DFT results

gaseous IrF(CO)3 (name: tricarbonylfluoroiridium) was studied in binary-encounter-Bethe (BEB) theory on Hartree-Fock orbitals with an ωB97M-V threshold (remark: not checked against measurements; Hartree-Fock's electronic state may differ from DFT's), where its total ionisation cross section σ_ion for 10 eV electrons equals 0.105 Å², its total ionisation cross section σ_ion for 12 eV electrons equals 0.443 Å², its total ionisation cross section σ_ion for 15 eV electrons equals 1.35 Å², its total ionisation cross section σ_ion for 20 eV electrons equals 3.23 Å², its total ionisation cross section σ_ion for 30 eV electrons equals 7.40 Å² and its total ionisation cross section σ_ion for 50 eV electrons equals 11.6 Å².